1. NbSe3 (niobium triselenide) in No. 11, wavelength: 633, thickness: 10: r2SCAN b* (yellowness/blueness) -2, C* value in CIELAB colour space 9, planar-surface α_s 56 %, visible light transmittance of a film 10 nm thick 56 %, width of the hyperbolic energy window 1.12 eV, reflectivity difference ΔR between polarisations at λ = 633 nm 33 points
2. LiInI in Cmcm, wavelength: 610, thickness: 10: r2SCAN+rVV10 b* (yellowness/blueness) 1, C* value in CIELAB colour space 7, planar-surface α_s 40 %, visible light transmittance of a film 10 nm thick 65 %, width of the hyperbolic energy window 1.64 eV, reflectivity difference ΔR between polarisations at λ = 610 nm 32 points
3. Sr7Ti9P4O16 in P4/mmm, wavelength: 555, thickness: 200: r2SCAN b* (yellowness/blueness) -6, C* value in CIELAB colour space 6, planar-surface α_s 73 %, visible light transmittance of a film 200 nm thick 6 %, width of the hyperbolic energy window 0.00 eV, reflectivity difference ΔR between polarisations at λ = 555 nm 3 points
4. Ba2Sr2Tl in No. 139, wavelength: 555, thickness: 10: PBEsol b* (yellowness/blueness) -4, C* value in CIELAB colour space 5, planar-surface α_s 37 %, visible light transmittance of a film 10 nm thick 43 %, width of the hyperbolic energy window 0.00 eV, reflectivity difference ΔR between polarisations at λ = 555 nm 0 points